PET-OMAD-S (machine-learned potential) run on LaAlGe [I41md], (001) plane strained biaxially by +3.6%, remaining dimensions unchanged finished: strain-induced change in total energy = 25.74 meV per atom, average of the two in-plane principal stresses (tension taken as positive) = 4.631 GPa
MACE-MPA-0 (machine-learned potential) run on zinc-blende CdSe [F-43m], +1.6% biaxial strain in the (001) plane finished: strain-induced change in total energy = 1.539 meV per atom, average of the two in-plane principal stresses (tension taken as positive) = 0.508 GPa
rSCAN run on perovskite CsCdF3, +1% isotropic strain within the (001) plane finished: strain-induced change in total energy = 0.854 meV per atom, average of the two in-plane principal stresses (tension taken as positive) = 1.250 GPa
PET-OMat-S (machine-learned potential) run on zinc-blende AlP [F-43m], (001) plane strained biaxially by +1%, remaining dimensions unchanged finished: strain-induced change in total energy = 2.367 meV per atom, average of the two in-plane principal stresses (tension taken as positive) = 1.784 GPa
MEAM (force field) run on fcc Ca, (001) plane strained biaxially by -4.5%, remaining dimensions unchanged finished: strain-induced change in total energy = 24.69 meV per atom, average of the two in-plane principal stresses (tension taken as positive) = -2.266 GPa
MACE-MPA-0 (machine-learned potential) run on zinc-blende ZnS, -2% isotropic strain within the (001) plane finished: strain-induced change in total energy = 4.012 meV per atom, average of the two in-plane principal stresses (tension taken as positive) = -1.631 GPa
GGA-PBEsol run on rock-salt PbSe [Fm-3m], (001) plane strained biaxially by -2.4%, remaining dimensions unchanged finished: strain-induced change in total energy = 16.82 meV per atom, average of the two in-plane principal stresses (tension taken as positive) = -4.058 GPa
PET-OMat-S (machine-learned potential) run on t-ZrO2, +3% isotropic strain within the (001) plane finished: strain-induced change in total energy = 32.14 meV per atom, average of the two in-plane principal stresses (tension taken as positive) = 14.09 GPa
PET-OMat-S (machine-learned potential) run on BN [F-43m], +1% biaxial strain in the (111) plane finished: strain-induced change in total energy = 3.577 meV per atom, average of the two in-plane principal stresses (tension taken as positive) = 9.514 GPa
MEAM (force field) run on wurtzite AlN [P63mc], +0.5% biaxial strain in the (0001) plane finished: strain-induced change in total energy = 0.578 meV per atom, average of the two in-plane principal stresses (tension taken as positive) = 1.746 GPa
GFN1-xTB (tight binding) run on InAl2PAs2 [I-4m2], +0.75% isotropic strain within the (001) plane finished: strain-induced change in total energy = 0.515 meV per atom, average of the two in-plane principal stresses (tension taken as positive) = 0.473 GPa
GGA-PBEsol run on ordered Si0.5Ge0.5 [P-6m2], (10-10) plane strained biaxially by -3.6%, remaining dimensions unchanged finished: strain-induced change in total energy = 38.44 meV per atom, average of the two in-plane principal stresses (tension taken as positive) = -8.648 GPa